{"formula": "Al2 Ir2 Li2 Nb1 Ta1", "sg": "P-4m2, No. 115", "xc": "r2SCAN", "electrons per atom (filled shells, Ta 5d)": 4.0, "band centre from the valence band top (filled shells, Ta 5d) [eV]": -2.66, "electrons per atom (filled shells, Nb 4d)": 4.3, "band centre from the valence band top (filled shells, Nb 4d) [eV]": -2.56, "electrons per atom (filled shells, Ir 5d)": 7.9, "band centre from the valence band top (filled shells, Ir 5d) [eV]": -3.57}
{"formula": "C2 Fe2 Li1 Na5 O14 P2", "sg": "Pm, No. 6", "xc": "r²SCAN+U", "electrons per atom (filled shells, Fe 3d)": 6.2, "band centre from the valence band top (filled shells, Fe 3d) [eV]": -3.29, "electrons per atom (filled shells, C 2p)": 1.4, "band centre from the valence band top (filled shells, C 2p) [eV]": -7.47, "electrons per atom (filled shells, P 3p)": 1.1, "band centre from the valence band top (filled shells, P 3p) [eV]": -6.59}
{"formula": "In1 Mg3 Sn2", "sg": "Cmmm, No. 65", "xc": "r2SCAN", "electrons per atom (filled shells, In 5s)": 1.5, "band centre from the Fermi level (filled shells, In 5s) [eV]": -5.42, "electrons per atom (filled shells, In 5p)": 2.7, "band centre from the Fermi level (filled shells, In 5p) [eV]": -3.22, "electrons per atom (filled shells, Sn 5s)": 1.7, "band centre from the Fermi level (filled shells, Sn 5s) [eV]": -7.18}
{"formula": "La2 Pd6 Si3", "sg": "P-62m, No. 189", "xc": "r2SCAN", "electrons per atom (filled shells, Si 3p)": 2.8, "band centre from the Fermi level (filled shells, Si 3p) [eV]": -3.21}
{"formula": "La3 Sn4 Sr2", "sg": "P2_1/c, No. 14", "xc": "r2SCAN", "electrons per atom (filled shells, La 5d)": 2.1, "band centre from the Fermi level (filled shells, La 5d) [eV]": -1.92, "electrons per atom (filled shells, La 4f)": 0.1, "band centre from the Fermi level (filled shells, La 4f) [eV]": -1.28, "electrons per atom (filled shells, Sn 5s)": 1.5, "band centre from the Fermi level (filled shells, Sn 5s) [eV]": -7.11}
{"formula": "Ba2 Ge1 Sb1 Se5", "sg": "Cmc2_1, No. 36", "xc": "r²SCAN+rVV10", "electrons per atom (filled shells, Ba 5p)": 6.0, "band centre from the Fermi level (filled shells, Ba 5p) [eV]": -13.69, "electrons per atom (filled shells, Ge 4s)": 1.5, "band centre from the Fermi level (filled shells, Ge 4s) [eV]": -9.00, "electrons per atom (filled shells, Ge 4p)": 2.2, "electrons per atom (filled shells, Sb 5s)": 1.9}
{"formula": "Cr1 Pd2 Rh5", "sg": "I4/mmm, No. 139", "xc": "r2SCAN", "electrons per atom (filled shells, Cr 3d)": 4.8, "band centre from the Fermi level (filled shells, Cr 3d) [eV]": -2.41, "electrons per atom (filled shells, Rh 4d)": 8.2, "band centre from the Fermi level (filled shells, Rh 4d) [eV]": -2.93, "electrons per atom (filled shells, Pd 4d)": 9.2, "band centre from the Fermi level (filled shells, Pd 4d) [eV]": -3.13}
{"formula": "Ag1 Ca1 Cl4", "sg": "I4_1md, No. 109", "xc": "r²SCAN+rVV10", "electrons per atom (filled shells, Ag 4d)": 9.5, "band centre from the valence band top (filled shells, Ag 4d) [eV]": -3.20, "electrons per atom (filled shells, Cl 3p)": 5.6, "band centre from the valence band top (filled shells, Cl 3p) [eV]": -2.16}
{"formula": "Co3TeO8", "sg": "P63mc", "xc": "r²SCAN+U", "electrons per atom (filled shells, Co 3d)": 7.1, "band centre from the valence band top (filled shells, Co 3d) [eV]": -2.42, "electrons per atom (filled shells, Te 5s)": 0.8, "band centre from the valence band top (filled shells, Te 5s) [eV]": -10.13, "electrons per atom (filled shells, Te 5p)": 1.3, "band centre from the valence band top (filled shells, Te 5p) [eV]": -6.12}
{"formula": "CeUO4", "sg": "R-3m", "xc": "r²SCAN+U", "electrons per atom (filled shells, Ce 5d)": 1.1, "band centre from the valence band top (filled shells, Ce 5d) [eV]": -5.21, "electrons per atom (filled shells, Ce 4f)": 1.1, "band centre from the valence band top (filled shells, Ce 4f) [eV]": -0.69, "electrons per atom (filled shells, U 6d)": 1.5, "band centre from the valence band top (filled shells, U 6d) [eV]": -5.70}
{"formula": "La4 O8 Si1", "sg": "Pnma, No. 62", "xc": "r2SCAN", "electrons per atom (filled shells, O 2p)": 4.8, "band centre from the valence band top (filled shells, O 2p) [eV]": -1.69}
{"formula": "In9 Sc2 Y1", "sg": "P4/mmm, No. 123", "xc": "r2SCAN", "electrons per atom (filled shells, In 5p)": 2.0, "band centre from the Fermi level (filled shells, In 5p) [eV]": -3.40}
{"formula": "C6H13Cl3CoN2", "sg": "P2_1, No. 4", "xc": "r²SCAN+rVV10", "electrons per atom (filled shells, C 2p)": 2.8, "band centre from the valence band top (filled shells, C 2p) [eV]": -6.07, "electrons per atom (filled shells, Cl 3p)": 5.6, "band centre from the valence band top (filled shells, Cl 3p) [eV]": -2.57}
{"formula": "Cu9 Sc2 Zr1", "sg": "R-3m, No. 166", "xc": "r2SCAN", "electrons per atom (filled shells, Sc 3d)": 1.9, "band centre from the Fermi level (filled shells, Sc 3d) [eV]": -2.14, "electrons per atom (filled shells, Zr 4d)": 3.2, "band centre from the Fermi level (filled shells, Zr 4d) [eV]": -2.15, "electrons per atom (filled shells, Cu 3d)": 9.7, "band centre from the Fermi level (filled shells, Cu 3d) [eV]": -3.32}
{"formula": "ordered ZnSe0.8S0.2", "sg": "P3m1, No. 156", "xc": "r2SCAN", "electrons per atom (filled shells, Zn 3d)": 10, "band centre from the valence band top (filled shells, Zn 3d) [eV]": -6.49, "electrons per atom (filled shells, Se 4p)": 5.2, "band centre from the valence band top (filled shells, Se 4p) [eV]": -2.55, "electrons per atom (filled shells, S 3p)": 5.2, "band centre from the valence band top (filled shells, S 3p) [eV]": -2.98}
{"formula": "Ni1 U6", "sg": "I4/mcm, No. 140", "xc": "r2SCAN", "electrons per atom (filled shells, U 6d)": 2.6, "band centre from the Fermi level (filled shells, U 6d) [eV]": -2.29, "electrons per atom (filled shells, U 5f)": 3.0, "band centre from the Fermi level (filled shells, U 5f) [eV]": -0.99, "electrons per atom (filled shells, Ni 3d)": 8.6, "band centre from the Fermi level (filled shells, Ni 3d) [eV]": -2.82}